Si0.5Ge0.5(100)-(2×1), with one Cl on each dimer atom, after replacing 6.5 Cl per nm² by F, removal of one surface atom as SiF4(g), 1.23 nm² cell | RPBE//r2SCAN+rVV10 (remark: not checked against measurements; a rebuilt layer, which a real surface needn't reach; an upper bound; one random arrangement of the alloy) | removal energy (at the easiest site found, with any ligands taken from the surface): 1.47 eV
TiN (100) surface, bare before adsorption, with 8.4 × 10¹⁴ Cl atoms/cm² adsorbed, removal of one surface atom as TiCl4(g), 0.71 nm² cell | r2SCAN+rVV10 (remark: not checked against measurements; an upper bound) | removal energy (at the easiest site found, with any ligands taken from the surface): 3.43 eV
4H-SiC(0001), with one H on each top Si atom, after replacing 3.1 H per nm² by F, removal of one surface atom as SiF(g), 0.98 nm² cell | RPBE//r2SCAN+rVV10 (remark: not checked against measurements; an upper bound; on the hexagonally stacked one of this polytype's two terraces) | removal energy (at the easiest site found, with any ligands taken from the surface): 8.50 eV
TiO₂(101) (anatase, initially bare) after HCl adsorption to a surface coverage of 3.4 per square nanometer, removal of one surface atom as H2O(g), 1.16 nm² cell | RPBE//r2SCAN+rVV10 (remark: not checked against measurements; an upper bound) | removal energy (at the easiest site found, with any ligands taken from the surface): 0.64 eV
rhodium (100) surface, bare before adsorption, with 13.9 × 10¹⁴ O atoms/cm² adsorbed, removal of one surface atom as Rh(g), 1.15 nm² cell | r2SCAN+rVV10 (remark: not checked against measurements; a rebuilt layer, which a real surface needn't reach; an upper bound; its electronic state is in doubt; r2SCAN+rVV10's magnetism here may be an artefact) | removal energy (at the easiest site found, with any ligands taken from the surface): 8.04 eV
fluorinated α-Al2O3(0001), with 15.3 bridging F per nm², after adsorbing 2.9 HF per nm², removal of one surface atom as H2O(g), 1.37 nm² cell | r2SCAN+rVV10 (remark: not checked against measurements; a rebuilt layer, which a real surface needn't reach; an upper bound) | removal energy (at the easiest site found, with any ligands taken from the surface): 1.55 eV
originally adsorbate-free amorphous InGaZnO₄ following an uptake of 3.4 HBr per nm², removal of one surface atom as ZnBr2(g), 1.16 nm² cell | HSE06//r2SCAN+rVV10 (remark: not checked against measurements; a rebuilt layer, which a real surface needn't reach; an upper bound; one patch of a glass that a learned potential made) | removal energy (at the easiest site found, with any ligands taken from the surface): 3.22 eV
initially bare Cu(110), after adsorbing 11.2 F per nm², removal of one surface atom as Cu(g), 0.72 nm² cell | r2SCAN+rVV10 (remark: not checked against measurements; a rebuilt layer, which a real surface needn't reach; an upper bound) | removal energy (at the easiest site found, with any ligands taken from the surface): 4.16 eV
H adsorbed on clean Si(100)-p(2×2) with tilted dimers, 8.5 atoms/nm², removal of one surface atom as SiH4(g), 1.18 nm² cell | HSE06//r2SCAN+rVV10 (remark: not checked against measurements; a rebuilt layer, which a real surface needn't reach; an upper bound) | removal energy (at the easiest site found, with any ligands taken from the surface): 4.39 eV
initially clean bixbyite In₂O₃(111) after adsorption of 3.4 HBr/nm², removal of one surface atom as H2O(g), 1.78 nm² cell | rev-vdW-DF2//r2SCAN+rVV10 (remark: not checked against measurements; an upper bound) | removal energy (at the easiest site found, with any ligands taken from the surface): 0.70 eV
initially bare MgO(100), after adsorbing 5.7 HBr per nm², removal of one surface atom as MgBr2(g), 1.41 nm² cell | RPBE//r2SCAN+rVV10 (remark: not checked against measurements; a rebuilt layer, which a real surface needn't reach; an upper bound) | removal energy (at the easiest site found, with any ligands taken from the surface): 1.26 eV
initially bare Ir(111), after adsorbing 7.9 F per nm², removal of one surface atom as IrF6(g), 0.76 nm² cell | rev-vdW-DF2//r2SCAN+rVV10 (remark: not checked against measurements; an upper bound) | removal energy (at the easiest site found, with any ligands taken from the surface): 5.85 eV
RuO₂(110), bare before modification, with each of 3.4 O per nm² replaced by 2 Cl, removal of one surface atom as RuCl(g), 1.18 nm² cell | RPBE//r2SCAN+rVV10 (remark: not checked against measurements; an upper bound; its electronic state is in doubt) | removal energy (at the easiest site found, with any ligands taken from the surface): 5.26 eV
monolayer MoS₂ with Cl_S substitutions at a density of 2.9 nm⁻², removal of one surface atom as SCl2(g), 1.40 nm² cell | RPBE//r2SCAN+rVV10 (remark: not checked against measurements; an upper bound) | removal energy (at the easiest site found, with any ligands taken from the surface): 3.98 eV
fluorinated wurtzite ZnO(0001), with 5.6 bridging F per nm², after adsorbing 7.4 HF per nm², removal of one surface atom as H2O(g), 1.08 nm² cell | r2SCAN+rVV10 (remark: not checked against measurements; a rebuilt layer, which a real surface needn't reach; an upper bound; the polar slab has an unscreened field) | removal energy (at the easiest site found, with any ligands taken from the surface): 1.15 eV
originally pristine α-quartz SiO₂(0001) siloxane surface that has adsorbed 7.0 HF per square nanometer, removal of one surface atom as H2O(g), 1.44 nm² cell | RPBE//r2SCAN+rVV10 (remark: not checked against measurements; a rebuilt layer, which a real surface needn't reach; an upper bound) | removal energy (at the easiest site found, with any ligands taken from the surface): -0.19 eV
initially clean monoclinic ZrO₂(1̄11) with 10.5 O per nm² each replaced by 2 F, removal of one surface atom as ZrF4(g), 1.33 nm² cell | HSE06//r2SCAN+rVV10 (remark: not checked against measurements; a rebuilt layer, which a real surface needn't reach; an upper bound) | removal energy (at the easiest site found, with any ligands taken from the surface): 1.36 eV
hydroxylated m-HfO₂(001) (7.6 bridging OH/nm²) after adsorption of 1.9 HF/nm², removal of one surface atom as H2O(g), 1.05 nm² cell | r2SCAN+rVV10 (remark: not checked against measurements; an upper bound) | removal energy (at the easiest site found, with any ligands taken from the surface): 1.44 eV
aluminum (110) surface, bare before adsorption, with 1.1 × 10¹⁴ H atoms/cm² adsorbed, removal of one surface atom as AlH(g), 0.90 nm² cell | rev-vdW-DF2//r2SCAN+rVV10 (remark: not checked against measurements; an upper bound) | removal energy (at the easiest site found, with any ligands taken from the surface): 2.67 eV
Mo(110), with half a layer of O in threefold hollows (2×1), removal of one surface atom as Mo(g), 1.12 nm² cell | r2SCAN+rVV10 (remark: not checked against measurements; an upper bound) | removal energy (at the easiest site found, with any ligands taken from the surface): 7.58 eV
InP (110) surface, bare before adsorption, with 5.4 × 10¹⁴ Cl atoms/cm² adsorbed, removal of one surface atom as InCl3(g), 1.47 nm² cell | HSE06//r2SCAN+rVV10 (remark: not checked against measurements; a rebuilt layer, which a real surface needn't reach; an upper bound) | removal energy (at the easiest site found, with any ligands taken from the surface): 2.44 eV
AlN(0001), with NH2 on three in four of the top Al atoms and NH3 on the rest, after adsorbing 8.0 HF per nm², removal of one surface atom as AlF3(g), 1.00 nm² cell | r2SCAN+rVV10 (remark: not checked against measurements; an upper bound; the polar slab has an unscreened field) | removal energy (at the easiest site found, with any ligands taken from the surface): 7.36 eV
α-MoO₃(010) (initially bare) at a coverage of 5.4 HF/nm², removal of one surface atom as H2O(g), 1.29 nm² cell | rev-vdW-DF2//r2SCAN+rVV10 (remark: not checked against measurements; a rebuilt layer, which a real surface needn't reach; an upper bound; the slab may be too thin) | removal energy (at the easiest site found, with any ligands taken from the surface): 0.90 eV
platinum (110) surface, bare before adsorption, with 9.2 × 10¹⁴ Cl atoms/cm² adsorbed, removal of one surface atom as PtCl2(g), 0.87 nm² cell | RPBE//r2SCAN+rVV10 (remark: not checked against measurements; an upper bound) | removal energy (at the easiest site found, with any ligands taken from the surface): 0.91 eV
NiO(100), bare before modification, with each of 2.9 O per nm² replaced by 2 Cl, removal of one surface atom as NiCl2(g), 1.38 nm² cell | rev-vdW-DF2//r2SCAN+rVV10 (remark: not checked against measurements; a rebuilt layer, which a real surface needn't reach; an upper bound) | removal energy (at the easiest site found, with any ligands taken from the surface): 2.02 eV
pristine Ag(100) surface, removal of one surface atom as Ag(g), 1.33 nm² cell | rev-vdW-DF2//r2SCAN+rVV10 (remark: not checked against measurements; an upper bound) | removal energy (at the easiest site found, with any ligands taken from the surface): 3.23 eV
H-terminated Ge(111) with one H per top-layer Ge atom, removal of one surface atom as GeH(g), 1.25 nm² cell | HSE06//r2SCAN+rVV10 (remark: not checked against measurements; an upper bound) | removal energy (at the easiest site found, with any ligands taken from the surface): 5.51 eV
initially bare diamond(100), with symmetric dimers (2×1), after adsorbing 2.0 H per nm², removal of one surface atom as CH2(g), 1.01 nm² cell | RPBE//r2SCAN+rVV10 (remark: not checked against measurements; an upper bound; its electronic state is in doubt; r2SCAN+rVV10's magnetism here may be an artefact) | removal energy (at the easiest site found, with any ligands taken from the surface): 9.85 eV